Simulation summary

Within r2SCAN with HSE06's shift, amorphous Si47Y21Al20Ge12 oxide (remark: a learned potential made the glass) is found to have a calculated Tauc gap of 5.800 eV and a refractive index at 633 nm of 1.660.
Within r2SCAN+rVV10, amorphous Hf76Ta10Ti8Nb6 oxide (remark: a learned potential made the glass) is found to have a mass density of 8.516 g/cm3, an elastic modulus of 129.919 GPa, an average number of nearest neighbors per cation of 6.256, an average bond length of 2.073 Å and a formation energy of -3.547 eV/atom.
Within r2SCAN+rVV10, amorphous Ti51Bi49 oxide (remark: a learned potential made the glass) is found to have a harmonic lattice specific heat C_V at 100 K of 0.160 J/g·K, a harmonic lattice specific heat C_V at 150 K of 0.229 J/g·K, a harmonic lattice specific heat C_V at 200 K of 0.281 J/g·K, a harmonic lattice specific heat C_V at 250 K of 0.319 J/g·K, a harmonic lattice specific heat C_V at 300 K of 0.347 J/g·K and a harmonic lattice specific heat C_V at 400 K of 0.381 J/g·K.
amorphous Sb₁₁Te₅₀Se₃₉ was studied in r2SCAN+rVV10 (remark: a learned potential made the glass; this method failed its lab check; its conductivities tend to be low), where its thermal conductivity (Allen-Feldman, 300 K) equals 0.151 W/mK and its thermal diffusivity at 300 K equals 0.124 mm²/s.